Calculated properties

Crystal; Symmetry; Theory; Result
HfZr2TaO8 (hafnium zirconium tantalum oxide); P-4m2, #115; DFT-PBEsol; "cell parameter a 3.567 angstrom; c lattice constant 10.20 angstrom; volumetric mass density 8.573 g/cm³; average nearest-neighbour interatomic distance 2.066 angstrom; smallest first-neighbour distance of zirconium 2.074 angstrom; distance from Zr to its farthest first-shell neighbor 2.354 angstrom"
intermetallic CoAg; R-3m, #166; DFT-PBE; "cell parameter a 2.713 angstrom; c lattice constant 13.73 angstrom; volumetric mass density 9.492 g/cm³; average nearest-neighbour interatomic distance 2.713 angstrom"